Computed values

## orthorhombic In4AlGaAs2Sb4 [C222]
PET-OMAD-S (machine-learned potential) results
remark: doubtful: the cell and its end members may not have kept one structure
energy of mixing ΔE_mix (reference states: In2AlAsSb2 and In2GaAsSb2, both in space group F222): -0.618 meV per atom